{"compound": "water-solvated [Ce(C₂H₅O₇P₂)(OH)(H₂O)₄] complex", "system": "dodecahedral, singlet, ligand bound by 3 phosphoryl O, protonated at alcohol O and phosphoryl O; ligand, in any protonation state: 1-hydroxyethane-1,1-diphosphonate", "method": "B3LYP-D4/C-PCM with no outer waters", "shortest phosphoryl O–Ce bond [angstrom]": 2.318, "longest ligand Ce–O(phosphoryl) bond distance [angstrom]": 2.416, "Ce–OH distance [angstrom]": 2.107, "shortest cerium–water bond length [angstrom]": 2.516, "longest Ce–water bond distance [angstrom]": 2.564}